{"compound": "monoclinic Mg3IrO5", "space_group": "No. 12", "method": "r²SCAN", "formation energy [eV per atom]": -2.17}
{"compound": "orthorhombic MgNiO2", "space_group": "No. 58", "method": "r²SCAN+U", "formation energy [eV per atom]": -2.05}
{"compound": "Rb4K2CdP2Te", "space_group": "R-3m", "method": "r²SCAN", "formation energy [eV per atom]": -0.68}
{"compound": "Cs4HgCdAsP", "space_group": "R3m", "method": "r²SCAN", "formation energy [eV per atom]": -0.44}
{"compound": "orthorhombic Ba3HfSe5", "space_group": "No. 62", "method": "r²SCAN", "formation energy [eV per atom]": -2.07}
{"compound": "Sc2Ag3Ge3", "space_group": "Amm2", "method": "r²SCAN", "formation energy [eV per atom]": -0.41}
{"compound": "Cu3MgSi4O12", "space_group": "Pmma", "method": "r²SCAN+U", "formation energy [eV per atom]": -2.38}
{"compound": "PtMoTe4", "space_group": "P21/m", "method": "r²SCAN+rVV10", "formation energy [eV per atom]": -0.32}
{"compound": "triclinic NiSb3O6", "space_group": "No. 1", "method": "r²SCAN+U+rVV10", "formation energy [eV per atom]": -1.35}
{"compound": "MnRuAs", "space_group": "Pnma", "method": "r²SCAN", "formation energy [eV per atom]": -0.36}
{"compound": "orthorhombic Sr2TaP2", "space_group": "No. 62", "method": "r²SCAN", "formation energy [eV per atom]": -1.05}
{"compound": "AuWSe3", "space_group": "P21/m", "method": "r²SCAN+rVV10", "formation energy [eV per atom]": -0.35}
{"compound": "ZnRuF7", "space_group": "C2/m", "method": "r²SCAN+rVV10", "formation energy [eV per atom]": -2.16}
{"compound": "spinel CoCr2O4", "space_group": "Fd-3m", "method": "r²SCAN+U", "formation energy [eV per atom]": -2.13, "experiment": "formation enthalpy = -1438 kJ/mol (298 K)"}
{"compound": "triclinic CaCoCrWSe6", "space_group": "No. 2", "method": "r²SCAN", "formation energy [eV per atom]": -0.83}
{"compound": "MnFe3In4O12", "space_group": "Pmmn", "method": "r²SCAN+U+rVV10", "formation energy [eV per atom]": -1.86}
{"compound": "tetragonal NaFeAs", "space_group": "No. 129", "method": "r²SCAN", "formation energy [eV per atom]": -0.41}
{"compound": "trigonal Al6ON3", "space_group": "No. 156", "method": "r²SCAN", "formation energy [eV per atom]": -1.27}
{"compound": "CaZrO2", "space_group": "P63/mmc", "method": "r²SCAN", "formation energy [eV per atom]": -2.97}
{"compound": "trigonal Ca3In3O4", "space_group": "No. 164", "system": "no spin", "method": "r²SCAN", "formation energy [eV per atom]": -2.13}
{"compound": "tetragonal Ni2TaSi", "space_group": "No. 139", "method": "r²SCAN", "formation energy [eV per atom]": -0.36}
{"compound": "Al4GeC2", "space_group": "P3", "method": "r²SCAN", "formation energy [eV per atom]": -0.05}
{"compound": "orthorhombic Ga2SbAs3", "space_group": "No. 36", "method": "r²SCAN+rVV10", "formation energy [eV per atom]": -0.24}
{"compound": "triclinic CaTi2Te5", "space_group": "No. 2", "method": "r²SCAN", "formation energy [eV per atom]": -1.06}